{"compound": "silanol-terminated SiO₂ (α-cristobalite, (101) face) with 4.9 single ≡Si–OH sites per nm²", "system": "C atom (in a molecule with no bond to the surface; bonded to 2 H and 2 C; one of 2 alike) of intact adsorbed trimethyl(pyrrolidino)silane, 0.61 nm⁻² coverage", "method": "PBEsol ΔSCF on r2SCAN+rVV10 geometries", "remark": "its lab check passed, but had no case like this", "core-level C 1s binding energy (from the vacuum level of the adsorbate-free surface, calibrated to one measured line) [eV]": 290.41}